DFT results

crystal	space group	system	theory	remark	result
intermetallic TaNbV$_3$Mn	R3m	ε$_{biax}$ = +2% in the (0001) plane	DFT (PBE)	-	out-of-plane strain ε$_⊥$ for the (0001) orientation -2.032 %
BrPTi	P3m1	-	PBE+D3(BJ)	without LO-TO splitting	ω$_{max}$(Γ) 390 cm-1